With RPBE, we obtain for diffusion of the pair of substitutional O and a vacancy on N sites along the (10-13) twin boundary in WC-type TaN (remark: not checked against measurements) a segregation energy relative to the same defect in bulk TaN (negative = favourable) of -3.91 eV.